DFT results

According to r2SCAN+U, Cr2TiO6 [#136] has a maximum local magnetic moment of 1.88 Bohr magnetons, a magnetization of 0.53 T, a magnitude of the spin polarisation of the Fermi-level density of states of 100 % and an energy advantage of parallel spin alignment over the best alternative arrangement of 52 meV per magnetic atom. At the DFT-r2SCAN level, VGa [#123] shows a maximum local magnetic moment of 1.75 Bohr magnetons, a magnetization of 0.00 T and a magnitude of the spin polarisation of the Fermi-level density of states of 0.00 %. At the DFT-r2SCAN level, Ta12CrAl5C6 [P-62m] shows a maximum local magnetic moment of 3.24 Bohr magnetons, a magnetization of 0.00 T, a magnitude of the spin polarisation of the Fermi-level density of states of 0.00 % and an energy advantage of parallel spin alignment over the best alternative arrangement of -78 meV per magnetic atom. At the DFT-PBEsol level, Ni2Pd6Te [#12] (remark: the magnetic order is undecided) shows a maximum local magnetic moment of 0.81 Bohr magnetons, a magnetization of 0.21 T, a magnitude of the spin polarisation of the Fermi-level density of states of 57 % and an energy advantage of parallel spin alignment over the best alternative arrangement of 2 meV per magnetic atom.